First-principles data

A 2D sheet of Ti2PSe2 (R-3m, rhombohedral) (N = 2 layers) was studied in r2SCAN+D3(BJ), where its mean density of states in a window of roughly ±0.2 eV centred on EF equals 0.389 states/eV per atom.
Within HSEsol, a 2D sheet of Ni5SiSe2 (I4/mmm, tetragonal) (N = 3 layers) is found to have a mean density of states in a window of roughly ±0.2 eV centred on EF of 0.384 states/eV per atom.
The (110) surface of RuCuAl2 (Fm-3m) (6.3 Å film) was studied in r²SCAN, where its mean density of states in a window of roughly ±0.2 eV centred on EF equals 0.412 states/eV per atom.
Within LDA, the (101) surface of Al4Si (I4/m, tetragonal) (film 13.5 angstroms in thickness) (remark: doubtful) is found to have a mean density of states in a window of roughly ±0.2 eV centred on EF of 0.371 states/eV per atom.
The (001) surface of LaAlGe2 (Cmcm, orthorhombic) (film 7.1 angstroms in thickness) was studied in HSE06 (remark: doubtful), where its mean density of states in a window of roughly ±0.2 eV centred on EF equals 0.325 states/eV per atom.
Within optB88-vdW, the (110) surface of Zr2AuAg (P4mm, tetragonal) (film 9.8 angstroms in thickness) is found to have a mean density of states in a window of roughly ±0.2 eV centred on EF of 0.786 states/eV per atom.
The (110) surface of HfCu2 (I4/mmm) (9.2 Å film) was studied in r²SCAN, where its mean density of states in a window of roughly ±0.2 eV centred on EF equals 0.387 states/eV per atom.
Within r²SCAN, the (11-20) surface of VGe2 (vanadium digermanide) (P6222, hexagonal) (film 8.7 angstroms in thickness) (remark: doubtful) is found to have a mean density of states in a window of roughly ±0.2 eV centred on EF of 0.408 states/eV per atom.
The (100) surface of Y2Mo2Ge2C (C2/m, monoclinic) (film 9.2 angstroms in thickness) was studied in PBEsol, where its mean density of states in a window of roughly ±0.2 eV centred on EF equals 0.559 states/eV per atom.
The (001) surface of Pt3Sn4 (C2/m, monoclinic) (film 5.4 angstroms in thickness) was studied in r²SCAN (remark: doubtful), where its mean density of states in a window of roughly ±0.2 eV centred on EF equals 0.615 states/eV per atom.
The (001) surface of TiMoSi (Pnma) (8.0 Å film) was studied in HSE06, where its mean density of states in a window of roughly ±0.2 eV centred on EF equals 0.376 states/eV per atom.
Within r2SCAN+SOC, Ti4C2AsP (P-6m2, hexagonal) is found to have a mean density of states in a window of roughly ±0.2 eV centred on EF of 0.617 states/eV per atom.